Calculations on MgAgCu (space group Imma) with PET-OMAD-S (machine-learned potential) yield a modulus of rigidity (Hill average) of 35.79 GPa and a Young's modulus (Voigt–Reuss–Hill average) of 94.56 GPa.
Calculations on ordered Sn0.25Si0.75O2 (space group Fmm2, no. 42) with LDA yield an electron band mass of 0.86 m_0.
With PBEsol, we obtain for Sn2HfSiO8 (space group P2, no. 3) (at the lattice parameters of Sn2GeSiO8) an electron band mass of 0.36 m_0.
With GFN1-xTB (tight binding), we obtain for SnSi5C6 (space group P3m1) (+1.2% biaxial strain in the (0001) plane) a direction-averaged hole mass m_h (harmonic mean) of 1.300 m_0, a strain energy of 4.998 meV/atom and an average in-plane stress (tensile positive) of 5.633 GPa.